Crystal  Symmetry  Method  Result
Y₄GeAs₂S  P2/m  r²SCAN  elastic stiffness C44 66.9 GPa; elastic stiffness C55 66.6 GPa; elastic stiffness C66 53.8 GPa; elastic stiffness C15 -18.2 GPa; elastic stiffness C25 17.8 GPa; elastic stiffness C35 -3.2 GPa
Y₃Pt₇Cu₂ intermetallic  R-3m  r²SCAN  elastic stiffness C11 283 GPa; elastic stiffness C12 142 GPa; elastic stiffness C13 114 GPa; elastic stiffness C33 281 GPa; elastic stiffness C44 41.1 GPa; elastic stiffness C14 15.1 GPa
C₇H₆N₄Zn  C2/c  r2SCAN+rVV10  elastic stiffness C46 0.0 GPa
Mn₂Pd₆B (manganese palladium boride)  P4/mmm  r²SCAN  elastic stiffness C11 267 GPa; elastic stiffness C12 86.5 GPa; elastic stiffness C13 128 GPa; elastic stiffness C33 214 GPa; elastic stiffness C44 70.1 GPa; elastic stiffness C66 39.6 GPa
CuZnRhO₄ (copper zinc rhodium oxide)  Imma  r²SCAN  elastic stiffness C44 76.5 GPa; elastic stiffness C55 69.0 GPa; elastic stiffness C66 45.3 GPa
La₄Zr₃O₁₂ (lanthanum zirconium oxide)  P-1  r²SCAN  elastic stiffness C44 70.6 GPa; elastic stiffness C55 65.4 GPa; elastic stiffness C66 84.0 GPa; elastic stiffness C14 -1.5 GPa; elastic stiffness C15 -0.4 GPa; elastic stiffness C16 -2.1 GPa
BaMgZn2  Pnma  r²SCAN  elastic stiffness C44 17.7 GPa; elastic stiffness C55 16.8 GPa; elastic stiffness C66 15.6 GPa
Ca₂Ir₂GaGe₃ (calcium iridium gallium germanide)  Cm  r²SCAN  elastic stiffness C44 75.1 GPa; elastic stiffness C55 43.8 GPa; elastic stiffness C66 31.9 GPa; elastic stiffness C15 -0.2 GPa; elastic stiffness C25 1.5 GPa; elastic stiffness C35 0.6 GPa